{"formula": "Y6AsP4Bi", "sg": "C2/m, no. 12", "case": "uniaxial strain ∥ [001]: +0.8%", "xc": "r²SCAN", "DOS within ~0.4 eV of EF [states/eV per atom]": 0.106, "E_strained − E_unstrained [meV per atom]": 0.590, "longitudinal stress in uniaxial tension (+) or compression (−) [GPa]": 0.991}
{"formula": "zinc-blende SnGe", "xc": "PET-OMAD-S (machine-learned potential)", "shear sound speed (polycrystalline) [km/s]": 2.134, "elastic-constant Debye temperature TD [K]": 231.7}
{"formula": "BaAg2PbSSe3", "sg": "Cm, no. 8", "case": "in the unit cell of BaAg2GeSSe3", "xc": "r²SCAN", "DOS within ~0.2 eV of EF [states/eV per atom]": 0.556}
{"formula": "Cd4Sn2STe5", "sg": "P3m1, no. 156", "xc": "TASK", "DOS within ~0.4 eV of EF [states/eV per atom]": 0.108}
{"formula": "BaSrPt2Sn6", "sg": "Amm2, no. 38", "xc": "PET-OMAD-S (machine-learned potential)", "atomic volume [Å³ per atom]": 26.1}
{"formula": "MnCo4Al2In", "sg": "Pmmm, no. 47", "xc": "r²SCAN", "remark": "doubtful", "unit cell dimension a [Å]": 2.999, "unit-cell edge length b [Å]": 4.081, "c lattice constant [Å]": 8.166, "D_calc [g/cm³]": 7.634, "average nearest-neighbor distance ⟨dNN⟩ [Å]": 2.474}
{"formula": "wurtzite CdO", "sg": "P63mc", "case": "+2% uniaxial strain along [11-20]", "xc": "PET-OMat-S (machine-learned potential)", "lowest q = 0 optical phonon frequency ν_opt (minus sign if imaginary) [1/cm]": 64.26}
{"formula": "Mg2SnSiN4", "sg": "I-42m", "xc": "GGA-PBEsol", "calculated smallest valence-to-conduction band gap at the same k-point [eV]": 1.846}
{"formula": "Sc4RhCu2In", "sg": "R-3m", "xc": "PET-OMat-S (machine-learned potential)", "atomic volume [Å³ per atom]": 18.5}
{"formula": "BaAgBiTe3", "sg": "P2_1/m, no. 11", "xc": "r²SCAN", "atomic volume [Å³ per atom]": 35.1}
{"formula": "WGe2 (tungsten digermanide)", "sg": "P6_222, no. 180", "xc": "vdW-DF2", "DOS within ~0.2 eV of EF [states/eV per atom]": 0.362}
{"formula": "Y3NiZn2Al3", "sg": "P-62m, no. 189", "case": "uniaxial strain ∥ [0001]: +2%, transverse dimensions constant", "xc": "DFT-LDA", "DOS within ~0.2 eV of EF [states/eV per atom]": 0.729}
{"formula": "MoH3F3", "sg": "R3m, no. 160", "case": "at 8 GPa", "xc": "r2SCAN+D3(BJ)", "atomic volume [Å³ per atom]": 7.7}
{"formula": "Ba2IrAl", "sg": "R3m, no. 160", "xc": "HSE", "DOS within ~0.2 eV of EF [states/eV per atom]": 0.822, "average band velocity magnitude at EF [10⁵ m/s]": 2.917, "polycrystalline shear modulus in the Voigt-Reuss-Hill approximation [GPa]": 5.01, "E_VRH [GPa]": 13.85, "elastic tensor component C11 [GPa]": 46.75, "elastic tensor component C12 [GPa]": 29.07}
{"formula": "In2SSeTe", "sg": "Pm, no. 6", "xc": "DFT-LDA", "remark": "doubtful: it includes the strain energy of another functional's geometry", "formation energy per atom [eV/atom]": -0.48}
{"formula": "Ta2Nb2Ru5Co", "sg": "P-1, no. 2", "xc": "PET-OMat-S (machine-learned potential)", "formation energy per atom [eV/atom]": -0.23}